Simulation summary

crystal & system & method & remark & adsorption energy of the intact molecule, negative when bound [eV] \\
\hline
bare Ru(0001) & bis(cyclopentadienyl)ruthenium adsorbed on a full inhibitor layer of acetylacetone (enol) (bound by Hacac → C5H7O2* + ½ H2; 2.5 per nm²), 1.57 nm² cell & optB88-vdW//r²SCAN+rVV10 & not checked against measurements & -0.94 \\
a-HfO$_{2}$ with a surface OH coverage of 6.7 per nm² & tetrakis(dimethylamido)hafnium adsorbed on a full inhibitor layer of methoxytrimethylsilane (bound by SiMe3(OMe) + H* → SiC3H9* + CH4O; 2.5 per nm²), 1.19 nm² cell & r²SCAN+rVV10 & not checked against measurements; one patch of a glass that a learned potential made & -0.89 \\
a-Ta$_{2}$O$_{5}$ with a surface OH coverage of 4.7 per nm² & tricarbonyl(trimethylenemethane)ruthenium adsorbed on a full inhibitor layer of aniline (bound by aniline + OH* → C6H6N* + H2O; 3.9 per nm²), less one molecule per cell,, 1.27 nm² cell & optB88-vdW//r²SCAN+rVV10 & not checked against measurements; one patch of a glass that a learned potential made; the slab has a lower form & -0.77 \\
a-Al$_{2}$O$_{3}$ with a surface OH coverage of 7.2 per nm² & bis(ethylcyclopentadienyl)ruthenium adsorbed on a full inhibitor layer of acetylacetone (enol) (bound by Hacac + OH* → C5H7O2* + H2O; 3.6 per nm²), 1.11 nm² cell & optB88-vdW//r²SCAN+rVV10 & not checked against measurements; crowded by its periodic images; one patch of a glass that a learned potential made; the slab has a lower form & -0.96 \\
bare Cu(111) & butanoic acid adsorbed, 0.88 nm² cell & r²SCAN+rVV10 & - & -0.82 \\
a-SiO$_{2}$ with a surface OH coverage of 4.1 per nm² & triethylaluminium adsorbed on a full inhibitor layer of (dimethylamino)trimethylsilane (bound by SiMe3(NMe2) + H* → SiC3H9* + C2H7N; 2.8 per nm²), 1.45 nm² cell & HSE06-D3(BJ)//r²SCAN+rVV10 & not checked against measurements; one patch of a glass that a learned potential made; the slab has a lower form & -0.75 \\
bare cobalt(0001) & tricarbonyl(trimethylenemethane)ruthenium adsorbed on a full inhibitor layer of acetic acid (bound by AcOH → C2H3O2* + ½ H2; 6.8 per nm²), less one molecule per cell,, 1.47 nm² cell & optB88-vdW//r²SCAN+rVV10 & not checked against measurements & -0.86 \\
amorphous Si$_{3}$N$_{4}$ with 4.3×10¹⁴ cm⁻² NH$_{2}$ and 4.3×10¹⁴ cm⁻² NH & dicarbonyl(methylcyclopentadienyl)(nitrosyl)molybdenum adsorbed on a full inhibitor layer of acetylacetone (enol) (bound by Hacac + NH2* → C5H7O2* + NH3; 3.4 per nm²), 1.16 nm² cell & rev-vdW-DF2//r²SCAN+rVV10 & not checked against measurements; one patch of a glass that a learned potential made; the slab has a lower form & -0.56 \\